Computed values

| Compound | Case | Method | Result |
|---|---|---|---|
| TS-2 of aqueous NH2O⁻ attack cleaving the Si–Si bond in SiH(OH)2-SiH3, a silicon cluster model | 3 further explicit waters, etchant at 1 mol/L, associative path; at this point: Si-Si breaks | B3LYP-D4/C-PCM | r(Si–Si_leaving) 3.033 angstrom; imaginary frequency magnitude 139 1/cm |
| third transition state of the wet etch of Si by aqueous OH⁻, for cleavage of the Si-Si bond of the cluster Si(SiH3)F2-SiH3 | 2 further explicit waters, etchant at 1 mol/L, associative path; at this point: H transfer | B3LYP-D4/C-PCM | r(Si–Si_leaving) 4.044 angstrom; imaginary frequency magnitude 727 1/cm |
| second intermediate in the OH⁻-mediated aqueous cleavage of the Si-Si bond of the silicon model cluster Si(OH)3-SiH(SiH3)2 | 3 further explicit waters, etchant at 1 mol/L, associative path; at this point: with the bond broken and a new group on the center | B3LYP-D4/C-PCM | r(Si–Si_leaving) 4.062 angstrom |
| intermediate in the aqueous oxidation of the Si-Si bond of SiF3-SiH(SiH3)2 (a cluster model of silicon) by peracetic acid | 3 further explicit waters, etchant at 1 mol/L, multistep oxidation; at this point: adduct | B3LYP-D4/C-PCM | r(Si–Si_leaving) 2.360 angstrom; new Si–O bond length 1.810 angstrom; new bond–leaving group bond angle 85 ° |
| the third transition state in the aqueous cleavage of the Si-Si bond of SiHF-Si on an edge of a ten-atom cage cut from silicon and capped with H, as on a (100) face (a cluster model of silicon) by water (helped by NH3) | 3 further explicit waters, etchant at 1 mol/L, associative path; at this point: H transfer | B3LYP-D4/C-PCM | r(Si–Si_leaving) 4.154 angstrom; imaginary frequency magnitude 952 1/cm |
| the second intermediate in the aqueous oxidation of the Si-Si bond of SiF3-SiH3 (a cluster model of silicon) by H2O2 with NH3 | 3 further explicit waters, etchant at 1 mol/L, its parts already together, multistep oxidation; at this point: adduct | B3LYP-D4/C-PCM | r(Si–Si_leaving) 2.361 angstrom; new Si–O bond length 1.766 angstrom; new bond–leaving group bond angle 87 ° |
| first transition state in the aqueous cleavage of the Si-Si bond of SiH3-SiH3 (a cluster model of silicon) by F⁻ | no further explicit waters, etchant at 1 mol/L, associative path; at this point: Si-F forms | B3LYP-D4/C-PCM | r(Si–Si_leaving) 2.351 angstrom; imaginary frequency magnitude 89 1/cm; length of the forming Si–F bond 3.653 angstrom; attack angle relative to the bond to the leaving group 71 ° |
| intermediate in the aqueous cleavage of the Si-Si bond of Si(SiH3)2F-SiH3 (a cluster model of silicon) by HF2⁻ with NH4⁺ | 3 further explicit waters, etchant at 1 mol/L, its parts already together, associative path; at this point: adduct | B3LYP-D4/C-PCM | r(Si–Si_leaving) 2.342 angstrom |
| second transition state in the aqueous oxidation of the Si-Si bond of SiH(OH)2-SiH3 (a cluster model of silicon) by ClO⁻ | 3 further explicit waters, etchant at 1 mol/L, multistep oxidation; at this point: Si-O forms, Si-Si breaks and O-Cl breaks | B3LYP-D4/C-PCM | r(Si–Si_leaving) 2.437 angstrom; imaginary frequency magnitude 326 1/cm |